1. V2O3 (Ia-3): HSE06 computed E<sub>g</sub>^dir 2.22 eV, density ρ 4.83 g cm⁻³, E<sub>hull</sub> (compound itself excluded from the hull) -74 meV atom⁻¹; vs experiment: V2O3 (corundum, R-3c): density = 4.87 g/cm³ (given as specific gravity); V2O3 (monoclinic, C2/c): optical gap = 0.66 eV (low-temperature insulating phase)
2. CaV2O6 (C2/m): HSEsol computed E<sub>g</sub>^dir 4.70 eV, density ρ 3.04 g cm⁻³, E<sub>hull</sub> (compound itself excluded from the hull) -24 meV atom⁻¹
3. thortveitite-type In<sub>2</sub>Ge<sub>2</sub>O<sub>7</sub>: HSE06 computed E<sub>g</sub>^dir 3.89 eV, computed band gap in the presence of spin-orbit coupling 3.90 eV, density ρ 5.67 g cm⁻³, E<sub>hull</sub> (compound itself excluded from the hull) -27 meV atom⁻¹; vs experiment: band gap = 4.43 eV
4. BaSr2Ca2F10 (R-3m): HSE06 computed E<sub>g</sub>^dir 8.92 eV